We ran DFT (r2SCAN) on Mg at the Σ3 (111)[1-10] symmetric tilt grain boundary in fcc Ir (one solute atom per 0.77 nm²) (remark: this method missed its lab check) and found that its segregation energy from a substitutional site in bulk Ir (negative if bound) (most stable site) is -0.19 eV. When Cu at the coincidence boundary between Ir (111) and hexagonal wurtzite AlN (000-1) terminated by N (one solute atom per 0.77 nm², matched at 4:3 surface cells, rotated by 30°, AlN strained by 1% and 1%) is calculated with DFT (r2SCAN) (remark: not checked against measurements; an idealized interface, with no sites tried inside the AlN), the segregation energy from a substitutional site in bulk Ir (negative if bound) (most stable site) is -0.55 eV. When interfacial Mg in the Ir(111)/Ta-TaN(0001) coincidence interface (Ta-terminated TaN, WC structure type) (substituting on the most open Ir site, one solute atom per 1.02 nm², matched at 16:13 surface cells, rotated by 13.9°, TaN strained by 2.7% and 2.7%) is calculated with DFT (r2SCAN) (remark: not checked against measurements; an idealized interface, with no sites tried inside the TaN), the segregation energy from a substitutional site in bulk Ir (negative if bound) is 0.75 eV. When Mg at the coincidence interface of Ir(111) with Al-terminated α-Al2O3(0001) (substituting on the most compressed Ir site, one solute atom per 0.77 nm², matched at 3:1 surface cells, rotated by 30°, Al2O3 strained by -1.1% and -1.1%) is calculated with DFT (r2SCAN) (remark: not checked against measurements; an idealized interface, with no sites tried inside the Al2O3; the cell's two interfaces act on each other across the thin layer), the segregation energy from a substitutional site in bulk Ir (negative if bound) is -0.56 eV. We ran RPBE on Mn at the Ir/TiN coincidence phase boundary with (111) planes facing each other and N-terminated TiN (one solute atom per 1.02 nm², matched at 16:13 surface cells, rotated by 13.9°, TiN strained by 0.8% and 0.8%) (remark: not checked against measurements; an idealized interface, with no sites tried inside the TiN) and found that its segregation energy from a substitutional site in bulk Ir (negative if bound) (most stable site) is -0.61 eV.